Crystal; Space group; System; Method; Result
VAu; P4/mmm; +3% [001] uniaxial strain, lateral dimensions fixed; AM05; "near-Fermi-level density of states (DOS, window half-width ≈ 0.2 eV) 1.296 states/eV per atom; avg. Fermi velocity vF 3.367 10⁵ m/s"
H₆NiO₃F₃; R3m; -; vdW-DF-C09; volume per atom 7.8 Å^3/atom